LAK on r2SCAN geometries predicts that Se-doped InN (P63mc, 6.25% of N sites substituted, 2.0×10²¹ cm⁻³) (periodically repeated neutral dopants, lattice constants fixed at the undoped r2SCAN values, no SOC) (remark: not checked against measurements) has a dopant scattering potential for electrons (rms matrix element times cell volume, between states 0.55 Å⁻¹ apart and 1.44 eV from the band edge) of 42 eV Å³.

GGA-PBEsol predicts that the band of the Al-N stretch of N bonded to Al and two C (mixed with the motion of the slab's own bonds; symmetric N-C stretch of CH3 bonded to N; one mode per cell) at the reacting site after the step SiMe2(NMe2)2 → SiMe2(NMe2)* + NMe2* on clean α-Al₂O₃(0001) surface (cell area 1.4 nm²) (remark: such values missed their lab check in r2SCAN+rVV10; other bonds also changed, which the equation doesn't show; the product may have lower forms; less sure, as it couples to atoms that were held) has a harmonic wavenumber of 636 cm-1.